DFT results

crystal; symmetry; case; method; VBM depth below vacuum [eV]
Sc2Se2Te; R-3m; sheet, 1 layer; r2SCAN; 6.04